Compound	Symmetry	System	Functional	Lattice constant a [Å]	Lattice constant b [Å]	Lattice constant c [Å]	Mean distance from the doped site to its 11 nearest neighbours [Å]	Change in volume per atom [%]
Al8Ir2Ti	Immm	lead dopant on an aluminum site (Pb_Al) (next to 7 Al, 3 Ir and 1 Ti), Pb doping level: 2.5%	DFT (r2SCAN)	3.953	7.580	11.40	2.875	1.221